Within transition-state theory on rev-vdW-DF2//r2SCAN+rVV10 (no better than guessing on published processes), the initial uptake of MoO2Cl2 after the inhibitor ethanol (100 Pa; a layer with a one-molecule gap in each cell wherever it stays) on clean Mo(110) vs. amorphous TiO₂ with 4.1 OH/nm² (gas-phase precursor at a pressure of 10 Pa) (remark: this method missed its lab check on sticking probabilities; first steps on ideal surfaces, not a film's selectivity; one patch of a glass that a learned potential made; the limits are for a further step that takes 1 s or no time; this approach missed its lab check on selectivity; uptake on Mo(110) is rough) is found to have a lower limit of the common logarithm of the Mo(110)-to-TiO₂ uptake-rate ratio at 250 °C of 0.0 and a log10(uptake rate on Mo(110) / uptake rate on TiO₂) at 250 °C, upper limit of 5.2.